Computed values

r²SCAN run on Mg2CrAu (space group P4/mmm) finished: ΔHf = -0.2 eV atom⁻¹
r²SCAN run on YNbCo (space group #62) finished: ΔHf = 0.0 eV atom⁻¹
r²SCAN run on BaTi5Al3 (space group #123) finished: ΔHf = -0.1 eV atom⁻¹
r²SCAN run on ZnRh2SiS6 (space group Imma) finished: ΔHf = -0.7 eV atom⁻¹
r²SCAN run on Ta3MoMn4 (space group #229) finished: ΔHf = 0.0 eV atom⁻¹
r²SCAN run on Zn2O (space group #36) finished: ΔHf = -1.1 eV atom⁻¹
r²SCAN+rVV10 run on TiTa4Se2S6 (space group #194) finished: ΔHf = -1.3 eV atom⁻¹
r²SCAN run on Ga2Ge3N4 (space group #1) finished: ΔHf = -0.2 eV atom⁻¹
r²SCAN run on MnAs (manganese monoarsenide) (space group #166) finished: ΔHf = -0.4 eV atom⁻¹ [experiment: MnAs (P63/mmc): formation enthalpy -14 kcal/mol (298 K)]
r²SCAN run on Hf2B (space group Pnma) finished: ΔHf = -0.5 eV atom⁻¹
PBEsol run on Ca6GaGeN2 (space group #225) finished: ΔHf = -0.7 eV atom⁻¹
r²SCAN run on Ti2W3Pt (space group P4/mmm) finished: ΔHf = -0.4 eV atom⁻¹
r²SCAN run on Sr2MgAlN3 (space group #7) finished: ΔHf = -1.1 eV atom⁻¹
r²SCAN run on Ti3W2B4C3 (space group P-6m2) finished: ΔHf = -0.7 eV atom⁻¹
r²SCAN run on Ta2PtSn3 (space group Cmmm) finished: ΔHf = 0.0 eV atom⁻¹
r²SCAN+rVV10 run on Sc2O2(SeO3) (space group P21/c), no spin finished: ΔHf = -2.7 eV atom⁻¹